Relaxed structures from a DFT study of SiMe3(NHSiMe3) adsorbed on a free monolayer of WSe2

They can include metastable forms and reference structures, such as a clean host or a free molecule. Learned potentials proposed many of the starting structures, and made any amorphous part.

A slab (C6H19NSe32Si2W16), relaxed in r2SCAN+rVV10 with the first atom held:
76
Lattice="13.1999 0 0 -6.5999 11.4314 0 0 0 27" pbc="T T F"
Se 1.65 0.953 5
Se 4.951 0.955 5
Se 8.25 0.952 5
Se 11.552 0.951 5
Se 0.002 3.811 5.001
Se 3.3 3.812 5.003
Se 6.599 3.811 5
Se 9.901 3.809 4.997
Se -1.647 6.668 4.997
Se 1.653 6.669 5.002
Se 4.952 6.669 5.004
Se 8.249 6.668 4.997
Se -3.301 9.53 5
Se 0.002 9.527 4.999
Se 3.302 9.525 5.002
Se 6.601 9.526 5.003
W 0 1.906 6.665
W 3.301 1.906 6.665
W 6.601 1.906 6.665
W 9.901 1.904 6.662
W -1.65 4.762 6.662
W 1.649 4.764 6.667
W 4.951 4.764 6.667
W 8.251 4.762 6.662
W -3.3 7.62 6.659
W 0.002 7.623 6.664
W 3.301 7.621 6.668
W 6.603 7.62 6.668
W -4.95 10.481 6.667
W -1.647 10.481 6.662
W 1.651 10.479 6.665
W 4.951 10.479 6.666
Se 1.65 0.957 8.33
Se 4.951 0.953 8.33
Se 8.252 0.953 8.329
Se 11.551 0.953 8.33
Se -0.002 3.812 8.332
Se 3.3 3.811 8.331
Se 6.603 3.811 8.33
Se 9.899 3.807 8.326
Se -1.652 6.67 8.321
Se 1.65 6.669 8.333
Se 4.952 6.668 8.334
Se 8.257 6.665 8.328
Se -3.296 9.524 8.324
Se 0.001 9.528 8.329
Se 3.301 9.527 8.332
Se 6.599 9.526 8.331
H -4.914 10.49 10.729
H 7.007 7.641 10.836
H -0.41 7.665 10.841
H -2.548 5.337 10.855
H -2.941 8.682 11.15
C -5.058 10.499 11.812
C -2.533 5.36 11.948
C -0.4 7.545 11.928
C 7.053 7.655 11.928
N -3.211 8.276 12.039
H -6.072 10.86 12.001
H 0.346 6.781 12.161
H -4.356 11.224 12.231
H -1.817 4.605 12.286
H 9.674 5.055 12.292
H 7.216 6.626 12.261
H 6.072 7.972 12.296
H -0.063 8.49 12.361
Si -4.789 8.795 12.536
Si -2.089 7.068 12.578
C -2.04 6.991 14.444
C -4.908 8.879 14.399
H 7.345 9.35 14.678
H -1.228 6.329 14.756
H -4.099 9.472 14.831
H -2.962 6.592 14.87
H 8.312 7.893 14.866
H -1.862 7.972 14.889

A slab (C6H19NSe32Si2W16), relaxed in r2SCAN+rVV10 with the first atom held:
76
Lattice="13.1999 0 0 -6.5999 11.4314 0 0 0 27" pbc="T T F"
Se 1.65 0.953 5
Se 4.949 0.95 4.999
Se 8.251 0.952 4.998
Se 11.551 0.952 5
Se 0 3.808 5.001
Se 3.3 3.809 5
Se 6.6 3.811 4.996
Se 9.902 3.809 4.999
Se -1.648 6.668 5.001
Se 1.649 6.666 5
Se 4.952 6.667 4.998
Se 8.251 6.668 4.999
Se -3.299 9.527 5.001
Se 0.002 9.526 5.002
Se 3.3 9.525 4.999
Se 6.602 9.524 5.001
W 0 1.903 6.666
W 3.3 1.904 6.665
W 6.599 1.906 6.66
W 9.9 1.904 6.664
W -1.649 4.762 6.665
W 1.651 4.761 6.665
W 4.951 4.762 6.663
W 8.251 4.761 6.662
W -3.298 7.621 6.663
W 0.002 7.621 6.666
W 3.301 7.617 6.661
W 6.601 7.618 6.666
W -4.948 10.478 6.666
W -1.649 10.478 6.666
W 1.652 10.479 6.666
W 4.95 10.477 6.662
Se 11.549 0.949 8.332
Se 1.651 0.953 8.331
Se 4.952 0.953 8.329
Se 8.246 0.958 8.324
Se 0.001 3.809 8.33
Se 3.302 3.81 8.329
Se 6.601 3.81 8.328
Se 9.899 3.809 8.329
Se -1.649 6.668 8.33
Se 1.651 6.667 8.33
Se 4.947 6.665 8.329
Se 8.255 6.664 8.326
Se -3.299 9.524 8.332
Se 0.003 9.526 8.333
Se 3.304 9.52 8.325
Se 6.598 9.526 8.327
H 6.659 7.581 10.642
H 2.453 10.885 10.731
H -5.216 10.446 10.887
H 2.987 7.873 11.262
H 5.251 10.654 11.358
C 6.714 7.495 11.729
C 2.48 11.085 11.804
H 9.461 0.668 11.945
H 5.884 6.858 12.045
H 7.645 6.975 11.973
C -5.138 10.227 11.956
H -4.185 9.717 12.113
N 5.162 10.02 12.143
H 1.448 11.065 12.163
C 2.9 8.099 12.329
Si 6.626 9.181 12.54
H -5.101 11.182 12.486
H 1.851 7.984 12.615
Si 3.53 9.825 12.698
H 3.47 7.34 12.873
C 6.728 8.912 14.387
C 3.395 10.127 14.539
H 7.696 8.475 14.646
H 5.96 8.218 14.738
H 3.784 11.113 14.801
H 6.618 9.845 14.943
H 2.348 10.087 14.852
H 3.941 9.388 15.127
